{"compound": "B3 aluminium arsenide", "system": "carbon-for-arsenic substitution (C_As), charge -1, Td symmetry, local vibrational mode: the 2nd highest of 4, mostly of atoms other than the defect's C, 3-fold degenerate, in a phonon gap", "method": "RPBE at r²SCAN's lattice", "remark": "its lab check passed, but had no case like this", "harmonic frequency calculated in the 64-atom host supercell with one k-point [cm-1]": 310}